Computed values

Formula	Space group	Case	Method	Remark	Result	observed
monoclinic Mn₂GeWO₆	P2₁/c	-	HSE06	-	ΔE_f -1.76 eV atom⁻¹	-
ZnAl2S4	Cmc21	-	DD-r2SCANH with spin-orbit coupling	-	calculated energy band gap 4.09 eV	ZnAl2S4 (layered hexagonal): band gap 4.36 eV
orthorhombic LaMo₃N₅	Pbcm	no spin	r2SCAN	-	atomic volume 12.2 Å3/atom	-
orthorhombic BaHfSe₃	Pnma	-	DD-r2SCANH with spin-orbit coupling	-	calculated energy band gap 1.28 eV	-
LaInO3	P63/mmc	-	HSE06	-	total magnetic moment per atom 0.00 Bohr magnetons per atom	-
tetragonal MgCo₄NiSi₂	P4/mmm	-	PBEsol	the magnetic order is undecided	maximum local moment m_max 0.31 μB; μ_0M 0.00 T; Fermi-level spin polarization magnitude 0.00 %; min(E_non-FM) − E_FM -1 meV per magnetic atom	-
tetragonal Cs₃PrN₂	P4̄2₁m	-	r2SCAN	4f moments left out; the magnetic order is undecided	total magnetic moment per atom 0.08 Bohr magnetons per atom	-
hexagonal Cd₃CoCr₈S₁₆	P6₃mc	-	r2SCAN	-	modulus of rigidity 37 GPa; modulus of elasticity 98 GPa	-
monoclinic (CH₃Cl)₂(Cl₂)	C2/m	-	rev-vdW-DF2	-	ΔE_f -0.25 eV atom⁻¹	-
Mg3GaN3	Cc	-	HSE06	-	calculated minimum vertical gap between the valence and conduction bands 2.58 eV	-
trigonal manganese dioxide (MnO₂)	P3̄1m	-	r2SCAN	-	ΔE_f -1.94 eV atom⁻¹	MnO2 (β, P42/mnm): formation enthalpy -520 kJ/mol (298.15 K)
monoclinic TaVO₃F₄	Cc	-	r2SCAN	-	total magnetic moment per atom 0.00 Bohr magnetons per atom	-